| Crystal | Space group | Case | Functional | Remark | Result |
|---|---|---|---|---|---|
| InAu3Y3Mg2 | Amm2 | (010) surface, 19.5 Å film | PBEsol | - | near-Fermi-level density of states (DOS, window half-width ≈ 0.2 eV) 0.786 states/eV per atom |
| YIr4Ga6 | - | (001) film, about 9 Å thick (on the ordered crystal's own axes), with Ge for the outermost Ga | mBEEF | - | vacuum work function 5.17 eV |
| V5Se4 | I4/m | (110) surface, 6.5 Å film | r2SCAN | doubtful | near-Fermi-level density of states (DOS, window half-width ≈ 0.2 eV) 0.417 states/eV per atom; spin polarisation near the Fermi level 62.08 %; largest local spin magnetic moment μ_spin 1.862 μ_B |
| Ni2PdSc3 | P4/mmm | (110) surface, 8.9 Å film | r2SCAN | - | E_surf 1.36 J m⁻² |
| Pt2S2SeTe | P2/m | S_Te^{0} defect, 24-atom cell, from the pure elements | mBEEF | doubtful: it includes the strain energy of another functional's geometry | formation energy E_f -0.12 eV |
| LiKBr2 | Cmcm | (010) surface, 7.2 Å film | mBEEF | - | valence band maximum below the vacuum level 7.09 eV |
| RhRb4O5 | I4 | N_O defect (site 1 of 2), 1 in 15 | DD-r2SCANH | - | calculated width of the largest electronic gap close to EF 2.923 eV; calculated HOMO-LUMO gap 2.923 eV; total magnetization of the cell 6 μ_B; largest local spin magnetic moment μ_spin 1.358 μ_B |
| Zn3CdSe4 | Pmm2 | Va_Zn^{0} defect (site 1 of 2), 32-atom cell | optB88-vdW | doubtful: the moment doesn't fit the electron count, so bands are partly filled on this k-mesh | total magnetization of the cell 0.824 μ_B; largest local spin magnetic moment μ_spin 0.114 μ_B |
| CuAgCaSi2 | I-4m2 | (100) surface, 4.1 Å film | r2SCAN+rVV10+SOC | - | E_surf 1.28 J m⁻² |
| ZnAg4 | C2/m | Cu_Zn defect, 1 in 7 | r2SCAN | - | energy of substitution 0.32 eV |
| BN | F-43m | Pt substituting for B, 1 in 27 | r2SCAN | doubtful: differences from other cells or methods may come from unequal k-meshes, smearings or other settings | largest local spin magnetic moment μ_spin 0.900 μ_B |
| AuRb5O2Te | P4/mmm | - | PBEsol+D3(BJ) | - | enthalpy of formation -1.09 eV per atom |
| fcc Ir | Fm-3m | Co substituting for Ir, 6.25% Co | optB88-vdW | - | spin polarisation near the Fermi level -1.51 % |
| MoNbSe4 | C2/m | - | HSE06+D3(BJ) | doubtful: it includes the strain energy of another functional's geometry | enthalpy of formation -0.82 eV per atom |
| Cu5Pd4Rh | P4/mmm | Cu_Pd^{0} defect (site 1 of 2), 40-atom cell | vdW-DF2 | - | near-Fermi-level density of states (DOS, window half-width ≈ 0.4 eV) 0.958 states/eV per atom; spin polarisation near the Fermi level -11.19 %; total magnetization of the cell 4.069 μ_B; largest local spin magnetic moment μ_spin 0.718 μ_B |
| Al2Co5Ti3 | P4/mmm | (101) surface, 11.4 Å film | BEEF-vdW | - | net magnetic moment μ 0.22 Bohr magnetons per atom |
| ZrTiPt2Si2 | P-4m2 | - | r2SCAN | - | unit cell dimension a 4.235 Å; lattice constant c 5.995 Å |
| VCo2NiSi5 | Imm2 | (100) surface, 7.5 Å film | SevenNet-0 (machine-learned potential) | - | E_surf 1.38 J m⁻² |
| C14 Os2Yb | - | - | optB86b-vdW | - | near-Fermi-level density of states (DOS, window half-width ≈ 0.4 eV) 0.982 states/eV per atom |
| SnHfGe2O8 | Cmmm | S_O defect (next to 2 Ge and 1 Hf), 1 in 32 | HSE06 | - | unit cell dimension a 6.454 Å; cell parameter along the b axis 6.721 Å; lattice constant c 6.123 Å; mean dopant–neighbour distance over the 3 closest atoms 2.281 Å; relative change in volume per atom 2.657 % |
| stannite copper cadmium tin sulfide | - | Hg_Cu defect, 1 in 8 | N12 | doubtful: it includes the strain energy of another functional's geometry | energy of substitution 1.31 eV |
| Al2Sc6O | Fm-3m | (111) surface, 5.1 Å film | r2SCAN+rVV10 | - | near-Fermi-level density of states (DOS, window half-width ≈ 0.2 eV) 1.203 states/eV per atom |
| Y4CNO2 | I4/mmm | N_C^{0} defect, 32-atom cell, from the pure elements | PET-MAD-S 1.6 (machine-learned potential) | - | formation energy E_f -2.49 eV |
| BaCuCrAs2 | I-4m2 | (100) surface, 8.1 Å film | HSE06 | - | vacuum work function 3.80 eV |